Calculated properties

Q: What does PET-OMat-S (machine-learned potential) give for ordered W0.25Mo0.75N (P-3m1)?
A: The lowest Γ-point phonon frequency excluding acoustic modes (imaginary reported as negative) is 61.77 1/cm.

Q: What does MACE-MPA-0 (machine-learned potential) give for ordered In0.2Al0.8Sb (R3m)?
A: The lowest Γ-point phonon frequency excluding acoustic modes (imaginary reported as negative) is 31.15 1/cm.

Task: estimate the PET-OMat-S (machine-learned potential) result for RuFeTe2Se2 (P2/m) ((100) plane strained biaxially by +1.5%).
Answer: lowest Γ-point phonon frequency excluding acoustic modes (imaginary reported as negative) 113.1 1/cm

Q: What does MACE-MPA-0 (machine-learned potential) give for ScAlN2 (P4/mmm)?
A: The lowest Γ-point phonon frequency excluding acoustic modes (imaginary reported as negative) is 120.6 1/cm.

Task: estimate the DFT (r2SCAN) result for orthorhombic Ca2Si (-3% strain along [010], no Poisson relaxation).
Answer: lowest Γ-point phonon frequency excluding acoustic modes (imaginary reported as negative) 98.30 1/cm

Q: What does PBE+D3(BJ) give for ordered W0.5Mo0.5SSe (P-6m2) ((0001) plane strained biaxially by -1.5%)?
A: The lowest Γ-point phonon frequency excluding acoustic modes (imaginary reported as negative) is 31.24 1/cm, the average electronic part of the relative permittivity is 13.05 and the directionally averaged long-wavelength refractive index is 3.613.

Q: What does DFT (PBEsol) give for ordered Cs0.5K0.5 (Pm-3m) ((001) plane strained biaxially by -3%) (remark: doubtful: the differences between the cells may be largely numerical noise or rounding)?
A: The lowest Γ-point phonon frequency excluding acoustic modes (imaginary reported as negative) is 54.75 1/cm.

Task: estimate the DFT (r2SCAN) result for SnZrO3 (R3m) ((0001) plane strained biaxially by +0.5%).
Answer: lowest Γ-point phonon frequency excluding acoustic modes (imaginary reported as negative) 148.7 1/cm, average electronic part of the relative permittivity 5.339, directionally averaged long-wavelength refractive index 2.311 and Δn (n_e − n_o) -0.111

Q: What does DFT (PBEsol) give for perovskite MgGeO3 (Pnma) (+1% biaxial strain in the (001) plane, other dimensions held)?
A: The lowest Γ-point phonon frequency excluding acoustic modes (imaginary reported as negative) is -60.41 1/cm, the average electronic part of the relative permittivity is 4.106 and the directionally averaged long-wavelength refractive index is 2.026.
When unstrained MgGeO3 (phase not stated) is measured, the refractive index is 1.741 (at 589 nm, least principal value).

Q: What does PET-OMAD-S (machine-learned potential) give for ScBN2 (R3m)?
A: The lowest Γ-point phonon frequency excluding acoustic modes (imaginary reported as negative) is -177.9 1/cm.

Q: What does DFT (PBE) give for Li2ClF (P4/mmm) (-1.5% strain applied along the [100] axis)?
A: The lowest Γ-point phonon frequency excluding acoustic modes (imaginary reported as negative) is -259.0 1/cm, the average electronic part of the relative permittivity is 2.546 and the directionally averaged long-wavelength refractive index is 1.595.

Task: estimate the SevenNet-l3i5 (machine-learned potential) result for CoCu (P-6m2).
Answer: lowest Γ-point phonon frequency excluding acoustic modes (imaginary reported as negative) 125.4 1/cm

Q: What does PBE+D3(BJ) give for HfSSe (P3m1) (+2% (0001) biaxial strain, out-of-plane dimension fixed)?
A: The lowest Γ-point phonon frequency excluding acoustic modes (imaginary reported as negative) is 106.2 1/cm.

Q: What does DFT (r2SCAN) give for SrNbO3 (Pm-3m) (P = 20 GPa)?
A: The lowest Γ-point phonon frequency excluding acoustic modes (imaginary reported as negative) is 138.1 1/cm.

Q: What does GFN1-xTB (tight binding) give for ordered AlP0.6As0.4 (I-4m2)?
A: The lowest Γ-point phonon frequency excluding acoustic modes (imaginary reported as negative) is 63.72 1/cm.

Task: estimate the PET-OMAD-S (machine-learned potential) result for SrCu2TiSe4 (Ama2).
Answer: lowest Γ-point phonon frequency excluding acoustic modes (imaginary reported as negative) 37.80 1/cm